Task: estimate the PET-OMat-S (machine-learned potential) result for AuCdSn2 (space group P-3m1).
Answer: elastic stiffness c44 7.31 GPa, Hill-averaged Poisson ratio 0.383, polycrystalline longitudinal sound velocity 2.534 km s⁻¹, polycrystalline transverse sound velocity 1.103 km s⁻¹ and θ$_{D}$ from the mean sound velocity 124.2 K

Q: What does MACE-MPA-0 (machine-learned potential) give for ordered W$_{0.125}$Mo$_{0.875}$N (space group P$\bar{6}$m2)?
A: The elastic stiffness c44 is 194.9 GPa.

Q: What does MACE-MPA-0 (machine-learned potential) give for ordered Cd$_{0.5}$Zn$_{0.5}$S (space group I$\bar{4}$2d)?
A: The elastic stiffness c44 is 34.26 GPa, the Hill-averaged Poisson ratio is 0.326, the polycrystalline longitudinal sound velocity is 4.549 km s⁻¹, the polycrystalline transverse sound velocity is 2.310 km s⁻¹ and the θ$_{D}$ from the mean sound velocity is 271.1 K.

Q: What does PET-OMat-S (machine-learned potential) give for ordered MgCuS$_{1.25}$Se$_{0.75}$ (space group R3m)?
A: The elastic stiffness c44 is 2.83 GPa and the Hill-averaged Poisson ratio is 0.432.

Task: estimate the PET-MAD-S 1.6 (machine-learned potential) result for ordered In$_{0.5}$Al$_{0.5}$As$_{0.5}$Sb$_{0.5}$ (space group R3m).
Answer: elastic stiffness c44 21.17 GPa, Hill-averaged Poisson ratio 0.294, theoretical Vickers hardness (H$_{v}$, empirical model) 3.769 GPa, polycrystalline longitudinal sound velocity 4.193 km s⁻¹, polycrystalline transverse sound velocity 2.265 km s⁻¹ and θ$_{D}$ from the mean sound velocity 245.3 K

Task: estimate the MACE-MPA-0 (machine-learned potential) result for the indium aluminum sulfide InAlS$_{3}$ (space group R$\bar{3}$c).
Answer: elastic stiffness c44 24.02 GPa, Hill-averaged Poisson ratio 0.356, polycrystalline longitudinal sound velocity 5.184 km s⁻¹, polycrystalline transverse sound velocity 2.453 km s⁻¹ and θ$_{D}$ from the mean sound velocity 304.3 K

Q: What does SevenNet-l3i5 (machine-learned potential) give for the zirconium tantalum niobium nitride ZrTaNb$_{2}$N$_{4}$ (space group P3m1)?
A: The elastic stiffness c44 is 146.9 GPa, the Hill-averaged Poisson ratio is 0.298, the polycrystalline longitudinal sound velocity is 7.306 km s⁻¹, the polycrystalline transverse sound velocity is 3.916 km s⁻¹ and the θ$_{D}$ from the mean sound velocity is 582.7 K.

Task: estimate the SevenNet-0 (machine-learned potential) result for the Co-Cu-Al compound CoCuAl (space group P3m1).
Answer: elastic stiffness c44 56.61 GPa, Hill-averaged Poisson ratio 0.337, polycrystalline longitudinal sound velocity 5.716 km s⁻¹, polycrystalline transverse sound velocity 2.834 km s⁻¹ and θ$_{D}$ from the mean sound velocity 410.0 K

Task: estimate the SevenNet-l3i5 (machine-learned potential) result for Li2BiNbS6 (space group R-3).
Answer: elastic stiffness c44 17.86 GPa

Q: What does rigid-ion Morse (force field) give for ZrGeO4 (space group I-4m2) (remark: doubtful: it relaxed to a cell whose proportions differ from the given one's by over 8%)?
A: The elastic stiffness c44 is 60.75 GPa, the Hill-averaged Poisson ratio is 0.331, the polycrystalline longitudinal sound velocity is 7.996 km s⁻¹, the polycrystalline transverse sound velocity is 4.020 km s⁻¹ and the θ$_{D}$ from the mean sound velocity is 581.1 K.

Q: What does GFN1-xTB (tight binding) give for ZrSi$_{4}$C$_{5}$ (space group P3m1)?
A: The elastic stiffness c44 is -31.44 GPa.

Task: estimate the SevenNet-l3i5 (machine-learned potential) result for the cadmium copper oxide CdCuO$_{2}$ (space group P4/mmm).
Answer: elastic stiffness c44 18.89 GPa, Hill-averaged Poisson ratio 0.346, polycrystalline longitudinal sound velocity 5.120 km s⁻¹, polycrystalline transverse sound velocity 2.486 km s⁻¹ and θ$_{D}$ from the mean sound velocity 365.5 K